Computed values

## C-type Y2O3, substitutional Sb impurity at the Y site (Sb(Y)), 6-coordinate Y site, mean Y–O bond length 2.28 Å, spin-only moments 0 μB (charge -2) and 1 μB (charge -3)
DFT (r2SCAN) results
remark: it has rearranged away from the named sites; one charge is never the lowest (negative U); one charge would lose its carrier to a band; the host also self-traps holes; such energies were too low in their lab check
vertical emission energy if radiative (hole capture at charge -3): 2.81 eV

## α-In2Se3-type single layer of GaInSeTe2 whose five atomic planes run Te, Ga, Se, In, Te from the bottom up, the polar form is the one with its fourfold metal below, lowest form kept from a search in a 1×1 cell, on the polar form's lattice, space group P3m1
r2SCAN+rVV10 results
remark: not checked against measurements; the gap closes away from the polar form, so it's sensitive to the k-mesh; only roughly relaxed, and may have returned to the polar or another known form
energy relative to the polar form: 19.00 meV per 5-atom cell

## ferroelectric orthorhombic HfO2, substitutional In impurity at the Hf site (In(Hf)), charge +1, spin 1, about C1 symmetry, nucleus: O with 3 Hf at 2.04 to 2.25 Å, 2.42 Å from the atom with the most spin
hybrid DFT (HSE06) results
remark: a lower, rearranged state exists; the electron may be partly the host's own
principal ¹⁷O hyperfine value (smallest in size): 0.79 MHz
principal ¹⁷O hyperfine value (middle in size): 1.96 MHz
principal ¹⁷O hyperfine value (largest in size): -49.1 MHz
core-polarization part of the isotropic ¹⁷O hyperfine coupling: 14.6 MHz

## V_O + H near the interface of o-Hf0.5Zr0.5O2(100) on amorphous Al2O3, d_int = 0.7 Å (in a-Al2O3, from interface #1)
DFT (r2SCAN) results
remark: one site in one model; a metastable level in HSE06; the passivant doesn't stay bonded at the defect; its depth differs with its charge; the same calculation in HSE06 missed its lab check
transition level above valence band of orthorhombic Hf0.5Zr0.5O2 (+3/+2): 3.36 eV

## the first intermediate in the aqueous cleavage of the Sn-O bond of SnF3-OSn(OH)3 (a cluster model of SnO2) by HF2⁻, 3 further explicit waters, etchant at 1 mol/L, a path on which the metal first binds the new group; at this point: with the bond whole and a new group other than water on the metal
B3LYP-D4/C-PCM results
Sn-O distance (bond to the leaving group): 2.125 Å

## amorphous multicomponent oxide with In, Ga and Zn cations in a mole ratio of 1:3:2, Zn atom (bonded to 4 O; 2.44 Å from the defect) at interstitial H (charge +1; as a hydroxyl; nearest metals Ga at 2.3 Å, Zn at 2.4 Å, Zn at 2.4 Å, Ga at 2.7 Å and Zn at 2.7 Å)
LAK on r2SCAN geometries results
remark: such values missed their lab check; a learned potential made the glass
quadrupole coupling C_Q of ⁶⁷Zn: -25.2 MHz

## interstitial oxygen just below the silicon-terminated (112) surface of tetragonal MoSi2, least tightly bound of 8 adsorbed O per cell (9.7 per nm²), incorporated at its most favorable site up to 2.15 Å into the slab, with the others kept on the surface
rev-vdW-DF2 results
remark: the layer reconstructs the surface, and other reconstructions may be lower; a whole plane shifted sideways, so it may depend on the slab's size; metastable, as a structure with a displaced host atom lies over 1 eV lower
largest displacement of a host atom (in the cell, from all its O atoms together): 1.71 Å
strain energy of the host lattice (in the cell, from all its O atoms together): 5.46 eV

## amorphous multicomponent oxide with In, Ga and Zn cations in a mole ratio of 3:1:2, O atom (bonded to 2 In, 1 Ga and 1 Zn; 3.16 Å from the defect) at an O vacancy with one H 2.0 Å away (charge -1; as H on metal; the missing O was bonded to 3 In; the metals nearest to the vacant site are In at 1.7 Å, In at 1.7 Å, In at 2.2 Å, Ga at 3.6 Å and Ga at 3.6 Å)
LAK on r2SCAN geometries results
remark: such values missed their lab check; a learned potential made the glass; metals trap two of the electrons, and in HSE06 such forms are almost never as stable as charge +1
quadrupole coupling C_Q of ¹⁷O: 4.18 MHz

## wurtzite GaN [P63mc], Fe on Ga's site next to O on N's site, charge 0, spin 2, about Cs symmetry, nucleus: Ga with 4 N at 1.92 to 1.96 Å, 3.09 Å from the atom with the most spin, mean of 2 alike
DD-PBE0 on HSE06 geometries results
quadrupole coupling eQVzz/h of ⁶⁹Ga: -6.44 MHz
net spin on the atom (in its Voronoi cell): 0.008 electrons

## reaction Ru(CH2CHCHCH2)(PhEt)* + O* → Ru(CH2CHCHCH)(PhEt)* + OH* on Ru(0001) precovered with 5.0 O per nm², 1.59 nm² cell, PhEt: ethylbenzene
rev-vdW-DF2 results
remark: this method missed its lab check on clean surfaces' barriers; the clean surface's cell may differ in width
energy of the transition state less that on the clean surface, both relative to the gas: 1.22 eV

## amorphous Ga-Zn mixed oxide with a molar Ga-to-Zn ratio of 1:2, Zn atom (bonded to 4 O at 1.91 to 2.16 Å), melt-quench model no. 4, without defects
DFT (r2SCAN) results
remark: such values missed their lab check; a learned potential made the glass
quadrupole coupling C_Q of ⁶⁷Zn: -25.0 MHz
field-gradient asymmetry η: 0.78

## gas-phase ligand exchange Ir(hfac)(CO)2 + BH3 → IrH(CO)2 + BH2OC(CF3)(CHC(CF3)(O)), hfac: hexafluoroacetylacetonate
PBE0-D3(BJ)//ωB97X-D3(BJ) results
remark: not checked against measurements
transition-state enthalpy at 298 K (relative to the separated reactants, singlet path, step 1 of 2): -0.7 kJ/mol

## amorphous Hf2Si2O5N2, reaction Si-N + H2 → Si-H + H-N of one molecule with one Si-N bond, at one 1.71 Å bond picked for a low transition state, with the attacked Si bonded to 2 O and 2 N, and the leaving N to 1 Si and 3 Hf at angles of 84°, 123° and 134° to the bond
PBE0-D3(BJ) on r2SCAN+rVV10 geometries results
remark: the same calculation in r2SCAN+rVV10 missed its lab check on reaction energies; a learned potential made the glass; other bonds change too; the search is unsure in glasses with a metal; the attacked bond doesn't fully break
reaction energy (from the free gas and the empty glass, negative if favourable): 0.99 eV

## amorphous Ga-Zn mixed oxide with a molar Ga-to-Zn ratio of 5:1, O atom (bonded to 1 Ga and 2 Zn; to 2 Ga and 2 Zn without the defect; 3.31 Å from the defect) at interstitial H (charge -1; as a hydroxyl; nearest metals Zn at 2.5 Å, Ga at 2.5 Å, Ga at 2.6 Å, Ga at 2.6 Å and Ga at 2.8 Å)
LAK on r2SCAN geometries results
remark: such values missed their lab check; a learned potential made the glass; metals trap two of the electrons
quadrupole coupling C_Q of ¹⁷O: -3.20 MHz

## NiSi2 [Fm-3m], Ni vacancy diffusion, diffusion of the material's own atoms
DFT (r2SCAN) results
relaxation volume (in the lowest state): -5.9 Å³
relaxation volume (at the transition state): 2.6 Å³

## a-SiO2 with free OH at 1.4 per nm², reaction Si* + 2 In(CH3)3(g) → [2 In in Si's place, with 2 CH3 adsorbed]* + Si(CH3)4(g) at a top Si atom (originally bonded to 4 O), 1.45 nm² supercell
r2SCAN+rVV10 results
remark: not checked against measurements; a state may be metastable; another Si also takes a fifth neighbour, which the equation doesn't show; one patch of a glass that a learned potential made; the site is in a strained three-membered ring; the surface is metastable, as it has a lower form
reaction energy of the conversion: -2.05 eV

## interstitial H in amorphous In-Ti oxide (In:Ti = 5:1), 155-atom sample no. 1
HSE06 (relaxed in HSE06) + transition-state theory with r2SCAN prefactors results
remark: a learned potential made the glass; the activation energy is too high, to judge by measurements on In-Ga-Zn oxides; the highest saddle's energy is only estimated
activation energy of the defect's diffusivity (charge +1, 100 to 400 °C): 1.31 eV
log10 of the diffusivity's Arrhenius prefactor in cm²/s (charge +1, 100 to 400 °C): -0.9

## W2C [P-31m], substitutional Na impurity at the W site (Na(W)), chemical-potential range limited by precipitation of the pure elements or by vacancies forming spontaneously, without other compounds as competing phases
PBEsol on r2SCAN geometries results
remark: not checked against measurements
solution energy (W-rich, Na from bulk Na): 2.05 eV
solution energy (C-rich, Na from bulk Na): 1.95 eV

## first intermediate of Al–P bond scission in AlCl2(H2O)-PH2 (AlP cluster model) by HBr in water, 3 further explicit waters, etchant at 1 mol/L, its parts already together, a path on which the metal first binds the new group; at this point: with the bond whole and no new group other than water on the metal
B3LYP-D4/C-PCM results
Al-P distance (bond to the leaving group): 2.547 Å

## β-Ga2O3 [C2/m], Zr on Ga's site next to a vacancy of Ga, on the Ga site with 4 O neighbours at a mean 1.84 Å and the Ga site with 4 O neighbours at a mean 1.84 Å, net spin 1 μB at charge -1 and 0 μB at charge -2, in a metastable form at charge -1
DD-r2SCAN + one-dimensional multiphonon theory with HSE06 coupling results
remark: it has rearranged away from the named sites; one charge is never the lowest (negative U); such values missed their lab check badly, and real capture can be far faster
direct multiphonon capture cross-section at 300 K (electron capture at charge -1): 6.4e-23 cm²

## H-transfer step from adsorbed CH3N(C)CH2CHCH2 to the Ni(111) surface, CH3N(C)CH2CHCH2* → CH3N(C)CH2CCH2* + H*
RPBE//rev-vdW-DF2 results
activation barrier from the adsorbed reactant: 0.82 eV

## the aqueous cleavage of the Ga-O bond of Ga(OH)2(H2O)-OGa(OH)2(H2O) (a cluster model of Ga2O3) by HF2⁻ with NH4⁺, 3 further explicit waters, etchant at 1 mol/L, its parts already together, a path on which the metal first binds the new group
PBE0-D3(BJ)/SMD//B3LYP-D4 results
remark: this method missed its lab check; includes the metal's uptake of water; the metal may hold too few waters; forms with a further bridge, which can be much lower, were left out
Gibbs energy of the first intermediate relative to the separated reactants (with the bond whole and a new group other than water on the metal, 25 °C): -29.8 kJ/mol
Gibbs energy of the second transition state relative to the separated reactants (Ga-F forms and H transfer, 25 °C): -15.6 kJ/mol

## substitution step from [Ti(OH)4(H2O)2] + NH3 to [Ti(NH3)(OH)4(H2O)] + H2O in water
ωB97M-V/SMD//B3LYP-D4 with 12 explicit outer waters plus a DLPNO-CCSD(T) correction found without them results
remark: not checked against measurements, and ωB97M-V/SMD's mean absolute error on binding constants is 2.5 log units; a structure keeps a stray imaginary mode
log10 of the equilibrium constant at 25 °C: 5.1

## single sodium adatom supported on monolayer PtSe2 in the 1T phase
transition-state theory on HSE06//r2SCAN+rVV10 with r2SCAN+rVV10's prefactor results
remark: the same calculation in r2SCAN+rVV10 missed its lab check on barriers; the program warned about an electronic state; may depend on the cell and k-mesh; only a scale, as the barrier is under 3 kT
rate per path of hopping in the easiest direction (250 °C): 2.9e+11 s⁻¹
rate per path of hopping in the easiest direction (400 °C): 4.6e+11 s⁻¹